Simulation summary

1. amorphous phase of In-Ga-Zn-O with 2:3:1 cation stoichiometry, Ga atom (bonded to 4 O; 2.95 Å from the defect) at interstitial H (charge -1; as a hydroxyl; nearest metals Ga at 2.3 Å, In at 2.8 Å, In at 2.8 Å, In at 2.9 Å and Ga at 2.9 Å): HSE06 on r2SCAN geometries (remark: such values missed their lab check; a learned potential made the glass; metals trap two of the electrons, and in HSE06 such forms are almost never as stable as charge +1; includes a lasting rearrangement of the glass) ⁷¹Ga NMR quadrupolar coupling parameter C_Q 14.4 MHz